Calculated properties

RPBE on rescaled r2SCAN geometries gives interstitial N in RuTi in Pm-3m (under 1 bar each of NH3 and H2, if no compound forms) (remark: not checked against measurements; beyond the dilute limit, so only a formal value) a log10 of the solubility in N atoms per host atom (800 °C) of -1.6.
hybrid DFT (HSE06) predicts that a Ca_Al-Zr_Al pair in wurtzite AlN (charge -1, spin 1/2, about Cs symmetry, nucleus: Al with 4 N at 1.84 to 1.90 Å, 3.21 Å from the atom with the most spin, mean of 2 alike) has a net spin on the atom (in its Voronoi cell) of 0.011 electrons, a net s spin on the atom (in its PAW sphere) of 0.004 electrons, a net p spin on the atom (in its PAW sphere) of 0.004 electrons and a net d spin on the atom (in its PAW sphere) of 0.001 electrons.
r2SCAN+rVV10 gives a Ge adatom on Mg(0001) (remark: this method missed its lab check on barriers) a hopping diffusion barrier in the easiest direction of 0.085 eV and a barrier for exchange with a surface atom of 0.430 eV.
HSE06 on r2SCAN+rVV10 geometries gives polar orthorhombic (Pca21) ZrO2 ((011) film at +2% biaxial strain, uniform polarization reversal with oxygen crossing the cation planes, through Pbcm) (remark: not checked against measurements) a switching barrier of 166.3 meV per formula unit.